aqueous [Cd(C6H4N3)(H2O)5]⁺ ion, octahedral, singlet, ligand bound by 1 ring N; ligand, in any protonation state: benzotriazole; ωB97M-V/SMD//B3LYP-D4 with 12 explicit outer waters; net IAO charge on the outer-sphere waters 0.31 e